DFT results

| Formula | Symmetry | System | Theory | Remark | Net spin on all the C atoms [electrons] | Net spin on all the H atoms [electrons] | Net spin on all the Si atoms [electrons] |
|---|---|---|---|---|---|---|---|
| 4H-SiC | P63mc | interstitial H next to Si on the C site (H_i–Si_C), 4H phase, S = 1/2 center at the C h site, net charge 0 e, local symmetry close to Cs | DD-PBE0 on HSE06 geometries | this charge is never the stable one | 0.23 | 0.25 | 0.52 |